When Cd impurity in Mo2C (dimolybdenum carbide) [Pbcn] (chemical-potential range limited by precipitation of the pure elements or by vacancies forming spontaneously, without other compounds as competing phases) is calculated with DFT (r2SCAN) (remark: this method missed its lab check), the equilibrium activation energy of diffusion by Mo vacancies, from its most stable site (Mo-rich) is 5.05 eV and the equilibrium activation energy of diffusion by Mo vacancies, from its most stable site (C-rich) is 4.79 eV.
When Pd impurity in MoP (molybdenum phosphide) [P-6m2] (chemical-potential range limited by precipitation of the pure elements or by vacancies forming spontaneously, without other compounds as competing phases) is calculated with RPBE on r2SCAN geometries (remark: the same calculation in r2SCAN missed its lab check; this route is in doubt), the equilibrium activation energy of diffusion by Mo vacancies, from its most stable site (Mo-rich) is 5.60 eV and the equilibrium activation energy of diffusion by Mo vacancies, from its most stable site (P-rich) is 4.35 eV.
We ran RPBE on r2SCAN geometries on dissolved Pt in MoC [P-6m2] (rich limits set by the pure elements or spontaneous vacancies, ignoring other compounds) (remark: the same calculation in r2SCAN missed its lab check) and found that its equilibrium activation energy of diffusion by Mo vacancies, from its most stable site (Mo-rich) is 8.11 eV and its equilibrium activation energy of diffusion by Mo vacancies, from its most stable site (C-rich) is 7.74 eV.